Task: estimate the optB88-vdW//rev-vdW-DF2 result for cyclo[CCH(O)CH$_2$CH$_2$CCHCH$_2$CH$_2$]_ad + O_ad → cyclo[CCH(O)CH$_2$CH$_2$CCHCH$_2$CH]_ad + OH_ad on the (211) surface of Rh (remark: the same calculation in rev-vdW-DF2 missed its lab check).
Answer: activation energy relative to the separately adsorbed reactants 1.58 eV

Q: What does RPBE//rev-vdW-DF2 give for cyclo[C(CH$_2$CH$_3$)CCHCHCH]_ad + O_ad → cyclo[C(CHCH$_3$)CCHCHCH]_ad + OH_ad on the (10$\bar{1}$5) surface of Ru?
A: The activation energy relative to the separately adsorbed reactants is 1.36 eV.

Task: estimate the RPBE//rev-vdW-DF2 result for the surface reaction between MoO$_2$Cl$_2$* and BH$_2$* giving MoO$_2$Cl* and BH$_2$Cl* on molybdenum (111) (remark: the saddle has no imaginary mode on a rigid slab; the barrier may be too low, as DFT didn't follow the whole path; the saddle is mainly another motion than the bond's breaking).
Answer: activation energy relative to the separately adsorbed reactants 1.51 eV

Q: What does r2SCAN+rVV10//rev-vdW-DF2 give for the reaction Ir(MeCp)(cod)* + O* → Ir(cyclo[C(CH2)CHCHCHCH])(cod)* + OH* on Ir(211) (cod: 1,5-cyclooctadiene) (remark: the same calculation in rev-vdW-DF2 missed its lab check)?
A: The activation energy relative to the separately adsorbed reactants is 1.52 eV.